Relaxed structures from a DFT study of Bi on As's site at the Ga core of the 30° Shockley partial in GaAs (F-43m)

They can include metastable forms and reference structures, such as a clean host or a free molecule. Learned potentials proposed many of the starting structures, and made any amorphous part.

The defect in the dipole's cell (As287BiGa288), relaxed in r2SCAN:
576
Lattice="21.4436 -19.6645 0.9696 20.3312 19.6645 -0.8532 0 0 16.0337" pbc="T T T"
As 12.496 9.4 -0.36
Ga 28.72 10.228 -0.286
As 17.197 6.129 -0.185
As 24.151 6.122 -0.154
Ga 19.517 6.94 -0.153
Ga 26.457 6.936 -0.207
As 19.489 9.394 -0.165
As 26.425 9.388 -0.21
Ga 14.836 10.194 -0.226
Ga 21.805 10.207 -0.159
As 14.867 12.647 -0.191
Ga 24.114 13.478 -0.151
Ga 17.262 3.679 -0.12
Ga 24.217 3.67 -0.1
As 21.805 12.662 -0.123
Ga 17.191 13.483 -0.129
As 24.137 15.933 -0.076
Ga 22.021 0.399 0.043
As 17.253 15.941 -0.045
Ga 19.586 16.775 -0.017
As 12.969 -0.456 0.141
Ga 15.214 0.413 0.051
Ga 26.857 -2.859 0.233
Ga 12.987 -2.916 0.287
As 31.645 -3.581 0.388
Ga 10.728 -6.303 0.47
Ga 31.626 -6.068 0.489
As 10.757 -3.894 0.477
As 8.39 -7.003 0.596
Ga 6.099 -2.898 0.72
Ga 34.007 -2.815 0.853
As 6.142 -0.424 0.859
Ga 3.904 0.445 0.967
As 41.26 -0.429 1.113
Ga 38.981 0.41 1.182
As 4.221 2.887 1.204
As 34.178 -0.372 1.345
Ga 6.582 3.689 1.266
As 6.638 6.146 1.368
Ga 34.488 3.777 1.532
As 34.524 6.212 1.547
Ga 8.983 6.931 1.556
Ga 11.33 10.254 1.615
As 11.428 2.809 1.682
As 32.193 3.005 1.676
As 13.691 6.127 1.72
Ga 29.904 7.007 1.677
As 29.888 9.444 1.696
As 9.584 -0.62 1.762
Ga 13.744 3.672 1.796
As 27.62 6.137 1.79
Ga 16.021 6.936 1.807
As 16.007 9.389 1.79
As 22.961 9.389 1.841
Ga 18.329 10.21 1.839
Ga 25.27 10.202 1.803
As 25.262 12.653 1.834
As 30.048 -0.401 1.947
As 18.433 2.854 1.908
As 25.379 2.856 1.909
Ga 20.745 3.67 1.918
Ga 27.676 3.681 1.851
As 20.68 6.122 1.86
Ga 22.992 6.936 1.851
As 18.344 12.666 1.877
Ga 20.663 13.485 1.895
As 23.211 -0.42 2.047
Ga 25.509 0.403 2.01
As 20.713 15.941 1.979
Ga 23.028 16.775 1.959
As 16.276 -0.416 2.112
Ga 11.767 0.396 2.075
Ga 18.574 0.406 2.067
As 18.741 -16.786 2.216
Ga 21.049 -15.953 2.18
As 21.041 -3.685 2.189
Ga 16.408 -2.868 2.216
Ga 23.353 -2.87 2.19
As 21.11 -13.498 2.253
Ga 16.5 -12.66 2.318
Ga 23.429 -12.681 2.262
As 16.502 -10.212 2.337
As 23.451 -10.225 2.289
Ga 18.811 -9.401 2.292
Ga 25.775 -9.412 2.332
As 25.768 -6.955 2.304
As 18.788 -6.95 2.274
Ga 21.1 -6.137 2.257
As 14.115 -3.703 2.306
As 28.052 -3.676 2.28
Ga 30.373 -2.816 2.314
Ga 14.154 -6.156 2.352
Ga 28.094 -6.133 2.375
Ga 9.555 -3.008 2.408
Ga 32.172 0.668 2.39
As 30.45 -10.257 2.482
Ga 11.875 -9.438 2.467
As 11.86 -6.995 2.496
As 32.795 -6.934 2.531
Ga 7.232 -6.198 2.614
As 7.25 -3.754 2.669
Ga 7.498 0.417 2.744
Ga 35.14 -6.155 2.757
As 35.196 -3.696 2.839
Ga 37.552 -2.888 2.94
As 2.849 -0.425 2.981
Ga 0.569 0.422 3.048
As 37.802 -0.434 3.155
Ga 35.517 0.362 3.29
As 7.798 2.83 3.258
As 35.62 2.858 3.472
Ga 10.171 3.588 3.607
As 10.165 6.072 3.593
Ga 33.374 7.004 3.569
As 12.496 9.404 3.647
Ga 31.084 3.852 3.691
As 31.047 6.268 3.681
Ga 12.494 6.93 3.697
Ga 28.733 10.231 3.719
As 14.927 2.852 3.844
As 28.841 2.863 3.84
As 17.194 6.117 3.825
Ga 26.462 6.949 3.799
As 19.492 9.391 3.844
As 26.43 9.401 3.797
Ga 14.829 10.216 3.775
As 14.85 12.679 3.805
As 21.916 2.854 3.932
Ga 17.255 3.665 3.893
Ga 24.217 3.672 3.907
As 24.157 6.126 3.853
Ga 19.514 6.936 3.857
Ga 21.809 10.208 3.85
As 21.82 12.665 3.885
Ga 17.181 13.488 3.882
Ga 24.132 13.487 3.857
As 24.184 15.946 3.93
Ga 22.055 0.403 4.04
Ga 28.913 0.381 3.972
As 17.237 15.944 3.976
Ga 19.565 16.775 3.996
As 19.763 -0.418 4.062
As 26.626 -0.421 4.052
Ga 15.055 0.409 4.085
As 22.191 -16.78 4.177
Ga 17.582 -15.961 4.237
Ga 24.518 -15.95 4.186
As 17.576 -3.689 4.216
As 24.53 -3.691 4.217
Ga 19.877 -2.869 4.183
Ga 26.847 -2.865 4.249
As 12.731 -0.435 4.197
As 17.641 -13.502 4.302
As 24.587 -13.495 4.269
Ga 19.951 -12.681 4.265
Ga 26.918 -12.682 4.332
As 19.965 -10.224 4.293
As 26.952 -10.221 4.35
Ga 22.282 -9.409 4.289
As 15.326 -6.959 4.341
As 22.265 -6.955 4.27
Ga 17.63 -6.14 4.279
Ga 24.586 -6.144 4.293
Ga 12.939 -2.883 4.299
As 13.046 -10.229 4.442
Ga 15.348 -9.407 4.353
As 29.299 -6.932 4.405
As 31.66 -3.583 4.393
Ga 29.286 -9.406 4.458
Ga 10.668 -6.138 4.487
Ga 31.63 -6.066 4.496
As 10.635 -3.659 4.5
As 8.381 -6.987 4.604
Ga 6.171 -2.9 4.722
Ga 34.042 -2.849 4.849
As 6.428 -0.438 4.817
Ga 4.106 0.418 4.939
Ga 32.253 0.657 4.871
As 41.161 -0.424 5.133
Ga 38.872 0.414 5.21
As 4.255 2.875 5.203
As 34.372 -0.436 5.293
Ga 6.6 3.679 5.26
As 6.649 6.14 5.365
Ga 34.512 3.76 5.491
As 34.533 6.201 5.547
As 32.228 2.983 5.642
Ga 8.989 6.93 5.557
Ga 11.33 10.254 5.622
As 11.385 2.785 5.713
As 13.678 6.11 5.732
Ga 29.898 7.013 5.708
As 29.885 9.45 5.713
Ga 13.724 3.648 5.813
Ga 27.669 3.684 5.827
As 27.614 6.14 5.797
Ga 16.012 6.928 5.81
As 16.003 9.384 5.784
Ga 18.327 10.205 5.844
Ga 25.268 10.198 5.813
As 30.238 -0.351 5.943
As 18.439 2.854 5.915
As 25.373 2.856 5.917
Ga 20.748 3.67 5.925
As 20.682 6.122 5.868
Ga 22.993 6.935 5.857
As 22.96 9.387 5.85
As 25.257 12.648 5.85
As 18.346 12.662 5.878
Ga 20.665 13.484 5.896
Ga 18.59 0.406 6.038
Ga 25.477 0.402 6.041
As 20.721 15.941 5.974
Ga 23.036 16.781 5.951
As 16.3 -0.421 6.058
As 23.188 -0.423 6.07
As 18.721 -16.786 6.225
Ga 21.036 -15.953 6.19
As 21.037 -3.687 6.202
Ga 16.409 -2.872 6.209
Ga 23.348 -2.872 6.2
As 21.103 -13.498 6.262
Ga 16.503 -12.662 6.32
Ga 23.422 -12.675 6.272
As 16.503 -10.213 6.349
As 23.451 -10.22 6.297
Ga 18.811 -9.402 6.302
Ga 25.777 -9.406 6.342
As 18.786 -6.951 6.287
As 25.775 -6.947 6.312
Ga 14.159 -6.158 6.346
Ga 21.098 -6.139 6.268
As 14.117 -3.706 6.285
As 28.074 -3.659 6.284
Ga 30.4 -2.784 6.312
Ga 11.626 0.385 6.272
Ga 11.871 -9.434 6.443
As 11.862 -6.995 6.437
Ga 28.104 -6.121 6.381
As 30.452 -10.259 6.488
As 32.791 -6.935 6.541
Ga 7.226 -6.209 6.634
Ga 9.523 -3.006 6.626
As 7.224 -3.77 6.716
Ga 35.132 -6.151 6.774
As 35.177 -3.691 6.874
As 2.887 -0.417 6.911
Ga 7.354 0.436 6.949
Ga 37.527 -2.874 6.958
Ga 0.601 0.422 6.987
As 37.704 -0.413 7.207
As 9.518 -0.614 7.258
Ga 35.402 0.451 7.334
As 7.76 2.855 7.288
As 35.602 2.908 7.484
Ga 10.149 3.603 7.63
As 10.155 6.081 7.604
Ga 33.366 7.007 7.565
Ga 31.081 3.742 7.672
As 31.064 6.194 7.675
Ga 12.49 6.929 7.705
As 12.496 9.4 7.652
Ga 28.719 10.232 7.728
As 28.813 2.885 7.837
As 17.197 6.129 7.832
Ga 26.455 6.938 7.81
As 26.425 9.389 7.807
Ga 14.834 10.198 7.775
As 14.865 12.652 7.795
Ga 28.991 0.437 7.904
As 14.948 2.852 7.85
As 21.911 2.851 7.942
Ga 17.262 3.679 7.897
Ga 24.216 3.671 7.916
As 24.15 6.123 7.863
Ga 19.517 6.941 7.865
As 19.489 9.394 7.853
Ga 21.805 10.207 7.859
As 21.805 12.662 7.896
Ga 17.19 13.485 7.883
Ga 24.114 13.478 7.867
As 24.138 15.933 7.943
As 26.69 -0.41 8.027
As 17.252 15.942 7.969
Ga 19.585 16.776 7.996
As 19.718 -0.417 8.078
Ga 15.214 0.414 8.069
Ga 22.018 0.399 8.055
As 22.199 -16.782 8.172
Ga 17.583 -15.956 8.249
Ga 24.526 -15.953 8.182
As 17.559 -3.684 8.227
As 24.536 -3.685 8.222
Ga 19.864 -2.867 8.192
Ga 26.855 -2.858 8.247
As 12.97 -0.455 8.158
As 17.639 -13.498 8.311
As 24.589 -13.499 8.268
Ga 19.95 -12.68 8.276
Ga 26.923 -12.695 8.333
As 19.968 -10.224 8.301
Ga 22.284 -9.408 8.298
As 22.27 -6.954 8.277
Ga 17.618 -6.137 8.289
Ga 24.589 -6.14 8.299
Ga 12.987 -2.916 8.305
As 13.025 -10.209 8.446
As 26.951 -10.231 8.356
Ga 15.336 -9.406 8.36
As 15.311 -6.955 8.352
As 29.293 -6.939 8.415
As 31.642 -3.591 8.401
Ga 29.284 -9.413 8.465
Ga 10.728 -6.302 8.489
Ga 31.623 -6.074 8.507
As 10.757 -3.893 8.495
As 8.39 -7.001 8.612
Ga 6.1 -2.898 8.738
Ga 33.996 -2.804 8.869
As 6.143 -0.425 8.877
Ga 3.905 0.443 8.985
As 41.251 -0.426 9.107
Ga 38.969 0.411 9.163
As 4.221 2.885 9.222
As 34.134 -0.352 9.272
Ga 6.582 3.686 9.284
As 6.636 6.143 9.385
Ga 34.488 3.773 9.514
As 34.523 6.21 9.55
Ga 8.981 6.926 9.572
Ga 11.328 10.243 9.63
As 11.428 2.809 9.699
As 32.188 3.017 9.686
As 13.69 6.128 9.736
Ga 29.901 7.011 9.682
As 29.887 9.448 9.708
As 9.585 -0.62 9.783
Ga 13.744 3.673 9.813
As 27.62 6.137 9.804
Ga 16.019 6.941 9.821
As 16.003 9.395 9.799
Ga 25.27 10.202 9.821
As 18.433 2.855 9.925
As 25.379 2.857 9.923
Ga 20.745 3.67 9.935
Ga 27.677 3.68 9.862
As 20.68 6.122 9.877
Ga 22.992 6.936 9.869
As 22.961 9.389 9.859
Ga 18.326 10.212 9.854
As 18.339 12.669 9.892
As 25.262 12.654 9.852
Ga 20.659 13.488 9.911
As 30.029 -0.42 9.958
Ga 25.501 0.403 10.013
As 20.708 15.944 9.996
Ga 23.025 16.776 9.976
As 16.277 -0.415 10.129
As 23.206 -0.421 10.057
Ga 11.767 0.397 10.092
Ga 18.574 0.407 10.084
As 18.738 -16.788 10.224
Ga 21.046 -15.955 10.191
As 21.04 -3.686 10.205
Ga 16.408 -2.867 10.232
Ga 23.352 -2.871 10.205
As 21.108 -13.5 10.268
Ga 16.499 -12.661 10.328
Ga 23.427 -12.684 10.277
As 23.448 -10.228 10.305
Ga 18.811 -9.402 10.307
Ga 25.772 -9.417 10.347
As 18.788 -6.95 10.29
As 25.762 -6.961 10.32
Ga 21.1 -6.138 10.272
As 14.116 -3.702 10.324
As 28.041 -3.686 10.295
Ga 30.36 -2.835 10.319
As 16.502 -10.212 10.351
Ga 14.155 -6.155 10.369
Ga 28.087 -6.143 10.39
Ga 9.556 -3.008 10.426
Ga 32.139 0.68 10.395
As 30.447 -10.265 10.498
Ga 11.875 -9.437 10.486
As 11.861 -6.995 10.514
As 32.791 -6.949 10.547
Ga 7.232 -6.198 10.632
As 7.251 -3.754 10.687
Ga 35.142 -6.186 10.751
As 35.201 -3.74 10.821
Ga 7.497 0.416 10.764
Ga 37.545 -2.888 10.952
As 2.836 -0.424 10.994
As 37.823 -0.433 11.138
Ga 0.551 0.421 11.055
Ga 35.562 0.409 11.148
As 7.797 2.828 11.277
As 35.631 2.884 11.455
Ga 10.17 3.586 11.625
As 10.164 6.07 11.61
Ga 33.379 6.994 11.582
Ga 31.073 3.877 11.694
As 31.043 6.287 11.69
Ga 12.493 6.928 11.715
As 12.495 9.4 11.664
Ga 28.734 10.228 11.736
As 17.191 6.122 11.841
Ga 26.464 6.949 11.815
As 26.431 9.4 11.814
Ga 14.829 10.212 11.791
As 14.846 12.672 11.819
As 14.927 2.853 11.861
As 21.916 2.853 11.948
As 28.839 2.861 11.852
Ga 17.254 3.669 11.91
Ga 24.218 3.671 11.923
As 24.159 6.125 11.87
Ga 19.512 6.938 11.874
As 19.49 9.393 11.86
Ga 21.807 10.21 11.867
As 21.816 12.667 11.901
Ga 17.175 13.488 11.898
Ga 24.13 13.488 11.874
As 24.181 15.947 11.947
Ga 28.875 0.375 11.968
As 17.23 15.948 11.992
Ga 19.558 16.78 12.013
As 19.764 -0.418 12.078
As 26.597 -0.427 12.059
Ga 15.057 0.41 12.103
Ga 22.057 0.403 12.056
As 22.184 -16.782 12.191
Ga 24.512 -15.954 12.202
Ga 17.588 -15.944 12.242
As 17.576 -3.689 12.233
As 24.525 -3.694 12.234
Ga 19.878 -2.869 12.2
As 12.733 -0.435 12.215
As 17.645 -13.49 12.315
As 24.581 -13.5 12.285
Ga 19.954 -12.676 12.281
Ga 26.912 -12.692 12.348
As 19.966 -10.221 12.309
Ga 22.282 -9.409 12.306
As 22.264 -6.955 12.286
Ga 17.63 -6.14 12.296
Ga 24.583 -6.146 12.31
Ga 12.94 -2.883 12.316
Ga 26.842 -2.869 12.265
As 26.942 -10.233 12.366
Ga 15.349 -9.408 12.369
As 15.327 -6.96 12.358
As 29.277 -6.96 12.423
As 31.613 -3.647 12.403
As 13.05 -10.235 12.458
Ga 29.274 -9.426 12.475
Ga 10.67 -6.139 12.505
Ga 31.603 -6.114 12.513
As 10.637 -3.66 12.518
As 8.382 -6.989 12.621
Ga 6.169 -2.9 12.739
Ga 34.002 -3.049 12.832
As 6.419 -0.437 12.834
Ga 32.104 0.729 12.876
Ga 4.094 0.417 12.955
As 41.148 -0.419 13.147
Ga 38.858 0.425 13.222
As 4.25 2.874 13.219
Ga 6.597 3.677 13.277
Bi 34.379 -0.468 13.361
As 6.646 6.137 13.382
Ga 34.514 3.735 13.5
As 34.536 6.184 13.563
Ga 8.986 6.925 13.575
Ga 11.327 10.245 13.642
As 11.385 2.785 13.73
As 32.204 3.029 13.657
As 13.678 6.111 13.75
Ga 29.899 7.013 13.727
As 29.887 9.449 13.732
Ga 13.724 3.649 13.831
Ga 27.67 3.683 13.841
As 27.616 6.139 13.814
Ga 16.011 6.931 13.829
As 15.999 9.388 13.806
Ga 25.269 10.197 13.83
As 18.439 2.855 13.931
As 25.374 2.855 13.934
Ga 20.749 3.67 13.942
As 20.682 6.122 13.884
Ga 22.994 6.934 13.873
As 22.96 9.387 13.866
Ga 18.325 10.207 13.861
As 25.256 12.647 13.866
As 18.342 12.664 13.894
Ga 20.662 13.487 13.912
As 30.167 -0.358 13.953
As 20.717 15.944 13.99
Ga 23.032 16.782 13.968
As 16.302 -0.421 14.076
As 23.186 -0.423 14.09
Ga 18.593 0.407 14.056
Ga 25.475 0.402 14.06
As 18.711 -16.775 14.24
Ga 21.031 -15.953 14.206
As 21.037 -3.687 14.22
Ga 16.41 -2.872 14.226
Ga 23.348 -2.873 14.219
As 21.102 -13.497 14.279
Ga 16.503 -12.664 14.336
Ga 23.421 -12.676 14.288
As 23.449 -10.22 14.314
Ga 18.811 -9.403 14.319
As 18.786 -6.951 14.304
As 25.771 -6.95 14.33
Ga 21.098 -6.139 14.285
As 14.118 -3.708 14.302
As 28.07 -3.662 14.301
Ga 30.399 -2.789 14.328
Ga 11.626 0.385 14.288
As 16.502 -10.214 14.366
Ga 25.775 -9.408 14.359
Ga 14.16 -6.159 14.363
Ga 28.099 -6.124 14.399
As 30.449 -10.266 14.506
Ga 11.875 -9.44 14.46
As 11.864 -6.999 14.454
As 32.789 -6.948 14.561
Ga 9.522 -3.007 14.642
Ga 7.226 -6.211 14.651
As 7.224 -3.771 14.733
Ga 35.142 -6.193 14.813
As 35.176 -3.746 14.899
As 2.875 -0.416 14.93
Ga 37.517 -2.885 14.979
Ga 0.586 0.423 15.008
Ga 7.352 0.436 14.964
As 9.517 -0.614 15.271
As 37.753 -0.42 15.254
As 7.759 2.854 15.305
Ga 35.515 0.524 15.546
As 35.618 2.962 15.531
Ga 10.148 3.603 15.648
As 10.155 6.08 15.622
Ga 33.372 6.996 15.584
Ga 31.074 3.75 15.704
As 31.065 6.198 15.7
Ga 12.489 6.929 15.725
Ga 28.975 0.443 15.933
As 14.949 2.851 15.867
As 28.808 2.888 15.857
As 21.912 2.85 15.96
As 19.721 -0.417 16.096
As 26.683 -0.411 16.052
As 22.194 -16.781 16.19
Ga 24.522 -15.953 16.199
As 17.56 -3.685 16.244
As 24.538 -3.684 16.24
Ga 19.864 -2.867 16.21
Ga 17.6 -15.932 16.276
As 17.647 -13.481 16.331
As 24.588 -13.498 16.285
Ga 19.957 -12.671 16.294
Ga 26.922 -12.694 16.35
As 19.971 -10.218 16.319
Ga 22.287 -9.404 16.316
As 22.271 -6.951 16.295
Ga 17.618 -6.138 16.307
Ga 24.59 -6.138 16.318
As 26.952 -10.23 16.373
Ga 15.337 -9.408 16.378
As 15.311 -6.957 16.369
As 29.295 -6.935 16.432
As 13.028 -10.218 16.464
Ga 29.285 -9.41 16.482
